Computed values

| compound | system | method | remark | activation energy from the adsorbed state [eV] | relative TS energy (separated reactants = 0) [eV] | backward activation energy E$_{a}$,b [eV] |
|---|---|---|---|---|---|---|
| (101) surface of α-cristobalite SiO$_{2}$ with a single-silanol density of 4.9 nm⁻² | etch step (*O)2SiF2 + CH3F(g) → (*O)SiF3 + *OCH3 (CH3F breaking the Si-O back bond; once the site has reacted with 1 HF), 1.63 nm² slab model | rev-vdW-DF2//r2SCAN+rVV10 | r2SCAN+rVV10 missed its lab check on barriers | 2.47 | 2.04 | 2.28 |